{"compound": "Pt2Si(100) [I4/mmm]/Cu2CdGeTe4(001) [I-42m]", "method": "r2SCAN+rVV10 with HSE06 band edges", "remark": "this method failed a lab check: a barrier's change between two metals on one substrate", "electron barrier height [eV]": 0.305, "hole barrier height [eV]": 0.220}
{"compound": "Cmcm FeAl6(100) on I4/mmm Ba2SnO4(001)", "method": "r2SCAN+rVV10 with HSE06 band edges", "remark": "this method failed a lab check: a barrier's change between two metals on one substrate", "electron barrier height [eV]": 0.207, "hole barrier height [eV]": 4.21}
{"compound": "Fm-3m Ag(111) on P2/c GdTaO4(010)", "method": "r2SCAN+rVV10 with HSE06 band edges", "remark": "this method failed a lab check: a barrier's change between two metals on one substrate; 4f levels left out", "electron barrier height [eV]": 1.13, "hole barrier height [eV]": 4.48}
{"compound": "Sn(100) [I4_1/amd]/BaTiO3(11-20) [R3m]", "method": "r2SCAN+rVV10 with HSE06 band edges", "remark": "this method failed a lab check: a barrier's change between two metals on one substrate", "electron barrier height [eV]": 0.191, "hole barrier height [eV]": 3.48}
{"compound": "Fm-3m CoSi2(111) on P63mc GaN(0001)A", "method": "r2SCAN+rVV10 with HSE06 band edges", "remark": "this method failed a lab check: a barrier's change between two metals on one substrate", "electron barrier height [eV]": 0.938, "hole barrier height [eV]": 2.26}
{"compound": "Ag(111) [Fm-3m]/HoN(100) [Fm-3m]", "method": "r2SCAN+rVV10 with HSE06 band edges", "remark": "this method failed a lab check: a barrier's change between two metals on one substrate; 4f levels left out", "electron barrier height [eV]": -0.0999, "hole barrier height [eV]": 0.929}
{"compound": "TiGe2(010) [Fddd]/FeGa3(111) [P4_2/mnm], coincidence cell 2", "method": "r2SCAN+rVV10 with HSE06 band edges", "remark": "this method failed a lab check: a barrier's change between two metals on one substrate", "electron barrier height [eV]": 0.383, "hole barrier height [eV]": 0.538}
{"compound": "amorphous Al0.7Ga0.3O1.5/GaN interface", "method": "r2SCAN with hybrid band edges", "remark": "a learned potential made the glass; this method failed a lab check: barrier for electrons", "CBO (Al0.7Ga0.3O1.5 relative to GaN) [eV]": 1.74}
{"compound": "P4/mmm MnIr(101) on Pnma Ca2Sn(100), fit 2", "method": "r2SCAN+rVV10 with HSE06 band edges", "remark": "this method failed a lab check: a barrier's change between two metals on one substrate", "electron barrier height [eV]": 0.265, "hole barrier height [eV]": 0.115}
{"compound": "Sb(0001) deposited on MgF2(100) (rutile structure)", "method": "r2SCAN+rVV10 with HSE06 band edges", "electron barrier height [eV]": 2.49}
{"compound": "P63/mmc NbSe2(0001) on Pnma SrZnO2(001)", "method": "r2SCAN+rVV10 with HSE06 band edges", "remark": "this method failed a lab check: a barrier's change between two metals on one substrate", "electron barrier height [eV]": 2.53, "hole barrier height [eV]": 1.33}
{"compound": "Im-3m V(100) on I-42d MgSiAs2(001)", "method": "r2SCAN+rVV10 with HSE06 band edges", "remark": "this method failed a lab check: a barrier's change between two metals on one substrate", "electron barrier height [eV]": 0.693, "hole barrier height [eV]": 1.06}
{"compound": "Al(111) [Fm-3m]/ZnPtF6(01-12) [R-3]", "method": "r2SCAN+rVV10 with HSE06 band edges", "remark": "this method failed a lab check: a barrier's change between two metals on one substrate", "electron barrier height [eV]": 0.565, "hole barrier height [eV]": 3.70}
{"compound": "YSi2(10-10) [P6/mmm]/GaAs(110) [F-43m], coincidence cell 4", "method": "r2SCAN+rVV10 with HSE06 band edges", "remark": "this method failed a lab check: a barrier's change between two metals on one substrate", "electron barrier height [eV]": 0.399, "hole barrier height [eV]": 0.906}
{"compound": "TiSe2(0001) [P-3m1]/SrSiO3(11-1) [C2/c]", "method": "r2SCAN+rVV10 with HSE06 band edges", "remark": "this method failed a lab check: a barrier's change between two metals on one substrate", "electron barrier height [eV]": 3.24, "hole barrier height [eV]": 3.22}
{"compound": "ScAl3(100) [Pm-3m]/Ba2ZrO4(001) [I4/mmm]", "method": "r2SCAN+rVV10 with HSE06 band edges", "remark": "this method failed a lab check: a barrier's change between two metals on one substrate", "electron barrier height [eV]": 0.141, "hole barrier height [eV]": 4.47}